We ran optB88-vdW on a (110)-oriented RuSn surface (Pm-3m) (4.5 Å film) and found that its electron work function is 4.86 eV.